DFT results

HSE12s gives hexagonal C2 Lu4 Sb1 Sn1 in P-6m2, hexagonal a theoretical band gap of 0.00 eV. DFT (LDA) gives orthorhombic Au1 Ga1 In1 Ti1 in Pmmm, orthorhombic a theoretical band gap of 0.00 eV.